| compound | space group | functional | result |
|---|---|---|---|
| Sr2Pt2Al | Immm | r²SCAN | enthalpy of formation -0.94 eV atom⁻¹ |
| Pt₄Pd₇Rh | P-3m1 | r²SCAN | D(EF) with spin-orbit interaction 1.61 per eV per atom |